## amorphous SiO2 with 4.1 OH/nm², reaction O-H* + Ru(EtCp)2 → O-Ru(EtCp)* + EtCpH (Ru(EtCp)2 = bis(ethylcyclopentadienyl)ruthenium) at a full inhibitor layer of (3-aminopropyl)triethoxysilane (bound by APTES + H* → SiC7H18NO2* + C2H6O; 1.4 per nm²), less one molecule per cell,, 1.45 nm² supercell
HSE06-D3(BJ)//r2SCAN+rVV10 results
remark: not checked against measurements; one patch of a glass that a learned potential made; the slab has a lower form
transition-state energy referenced to the reactants at infinite separation: 1.34 eV
surface reaction barrier starting from the adsorbed state: 2.57 eV
E(adsorbed products) − E(separated reactants): 0.45 eV
reaction energy from the separated reactants to the separated products: 1.87 eV